Simulation summary

amorphous LaZrAlOx (La:Zr:Al = 65:18:17) by r2SCAN with HSE06's shift (remark: a learned potential made the glass) => computed optical band gap E_g from the Tauc plot 5.29 eV, refractive index n at λ = 633 nm 2.033
amorphous Hf-Al-Y-O-N (cation ratio Hf:Al:Y = 54:29:17, N/(N+O) = 0.37) by r2SCAN+rVV10 (remark: a learned potential made the glass) => ρ 7.392 g cm⁻³, modulus of elasticity 145 GPa, average cation coordination 5.46, average nearest-neighbor bond length 2.102 angstrom, formation energy -2.82 eV per atom